First-principles data

1. 3-atom rhodium cluster on the (111) surface of iridium, most stable structure located, not reacted with the substrate: DFT-PBEsol (remark: the same calculation in r2SCAN+rVV10 missed its lab check) binding energy per atom against isolated adatoms (positive if bound) 0.42 eV, energy to detach one atom as an isolated adatom 0.78 eV, energy per atom relative to the bulk metal 0.98 eV, binding energy per atom against free atoms (positive if bound) 5.69 eV